Task: estimate the LDA result for monoclinic HgMg₄PbSe₄Te₂ [Cm] (-1.5% biaxial strain in the (010) plane).
Answer: average electron effective mass 0.20 mₑ

Task: estimate the PBEsol result for β-BBO (+2% uniaxial strain along [0001], other dimensions held).
Answer: frequency of the lowest Γ-point optical mode (negative values denote imaginary frequencies) 47.12 cm⁻¹, average high-frequency dielectric constant 2.841, directionally averaged long-wavelength refractive index 1.686 and Δn (ne − no) -0.136
Measurements on unstrained BaB2O4 (β, R3c) find a refractive index of 1.66 (single crystal) and a size of the birefringence of 0.1127 (at 1064 nm).

Q: What does LDA give for cubic CrRh₃ [Pm-3m] (+2.4% uniaxial strain along [111])?
A: The DOS near EF (about ±0.2 eV) is 1.019 states/eV per atom, the mean carrier speed at the Fermi energy is 4.595 10⁵ m/s, the spin polarization around the Fermi energy is 36.89 % and the maximum local spin moment is 1.880 μ_B.

Task: estimate the vdW-DF-C09 result for GaNbO4 [C2/m] (+1.5% biaxial strain in the (001) plane).
Answer: theoretical bandgap 3.49 eV